First-principles data

## WTaS4 (P-3m1, #164)
PBE+D3(BJ) results
lattice constant a: 3.228 Å
lattice constant c: 24.10 Å

## ZrMoS3Te (P3m1)
PBE+D3(BJ) results
lattice constant a: 3.319 Å
lattice constant c: 12.83 Å